Calculated properties

PET-OMat-S (machine-learned potential) predicts that tetragonal Ga3Co2Ru (P4/mmm, #123) has a shear modulus (Hill average) of 75.33 GPa, a Young's modulus (Hill average) of 197.7 GPa, an elastic constant C11 of 241.3 GPa, an elastic constant C12 of 144.7 GPa, an elastic constant C13 of 133.4 GPa and an elastic constant C33 of 274.5 GPa.
PBEsol gives tetragonal AgYSr2F8 (I4/mmm, #139) a shear modulus (Hill average) of 28.89 GPa, a Young's modulus (Hill average) of 77.12 GPa, an elastic constant C11 of 117.0 GPa, an elastic constant C12 of 59.61 GPa and an elastic constant C13 of 52.26 GPa.
SevenNet-l3i5 (machine-learned potential) gives W2Mo2Ge3Si5 (P4mm) a shear modulus (Hill average) of 93.88 GPa, a Young's modulus (Hill average) of 246.4 GPa, an elastic constant C11 of 368.0 GPa, an elastic constant C12 of 156.6 GPa, an elastic constant C13 of 104.8 GPa and an elastic constant C33 of 511.8 GPa.
PET-OMAD-S (machine-learned potential) gives tetragonal ZnAgCuGeS4 (I-4, #82) a shear modulus (Hill average) of 26.34 GPa, a Young's modulus (Hill average) of 70.77 GPa, an elastic constant C11 of 95.04 GPa, an elastic constant C12 of 64.58 GPa, an elastic constant C13 of 64.76 GPa and an elastic constant C33 of 101.2 GPa.
PBEsol gives orthorhombic In2AlN3 (Imm2, #44) a shear modulus (Hill average) of 70.35 GPa, a Young's modulus (Hill average) of 183.3 GPa, a Poisson's ratio (Hill average) of 0.303, a Vickers hardness (empirical estimate) of 10.62 GPa and a longitudinal speed of sound in a polycrystal of 6.399 km/s.
PET-OMat-S (machine-learned potential) predicts that Mg2YNi2 (I4/mmm) has a shear modulus (Hill average) of 23.05 GPa, a Young's modulus (Hill average) of 62.39 GPa, an elastic constant C11 of 86.81 GPa, an elastic constant C12 of 64.18 GPa, an elastic constant C13 of 55.98 GPa and an elastic constant C33 of 116.2 GPa.
SevenNet-0 (machine-learned potential) predicts that Ba6S5Te (C2/m) has a shear modulus (Hill average) of 18.33 GPa, a Young's modulus (Hill average) of 46.77 GPa, a Poisson's ratio (Hill average) of 0.276, a longitudinal speed of sound in a polycrystal of 3.695 km/s, a transverse speed of sound in a polycrystal of 2.056 km/s and an elastic Debye temperature of 207.4 K.
PBEsol gives trigonal InAg2AlO4 (P-3m1, #164) a shear modulus (Hill average) of 39.83 GPa, a Young's modulus (Hill average) of 109.2 GPa, an elastic constant C11 of 200.2 GPa, an elastic constant C12 of 85.26 GPa and an elastic constant C13 of 88.91 GPa.
PET-OMAD-S (machine-learned potential) predicts that orthorhombic AgYSrSe3 (Cmcm, #63) has a shear modulus (Hill average) of 13.60 GPa, a Young's modulus (Hill average) of 37.23 GPa, a Poisson's ratio (Hill average) of 0.369, a longitudinal speed of sound in a polycrystal of 3.338 km/s, a transverse speed of sound in a polycrystal of 1.523 km/s and an elastic Debye temperature of 175.7 K.
r2SCAN predicts that rhombohedral SnK2GeBr6 (R3, #146) has a shear modulus (Hill average) of 2.55 GPa, a Young's modulus (Hill average) of 6.66 GPa, an elastic constant C11 of 10.58 GPa, an elastic constant C12 of 5.99 GPa, an elastic constant C13 of 4.17 GPa and an elastic constant C33 of 5.79 GPa.
SevenNet-l3i5 (machine-learned potential) gives cubic SnNi2 (Fd-3m, #227) a shear modulus (Hill average) of 10.85 GPa, a Young's modulus (Hill average) of 31.75 GPa, an elastic constant C11 of 142.1 GPa, an elastic constant C12 of 140.2 GPa, an elastic constant C44 of 31.87 GPa and a Poisson's ratio (Hill average) of 0.462.
PET-OMAD-S (machine-learned potential) predicts that tetragonal Pd2PtIn (P4/mmm, #123) has a shear modulus (Hill average) of 52.73 GPa, a Young's modulus (Hill average) of 143.1 GPa, an elastic constant C11 of 208.0 GPa, an elastic constant C12 of 150.4 GPa, an elastic constant C13 of 142.8 GPa and an elastic constant C33 of 209.2 GPa.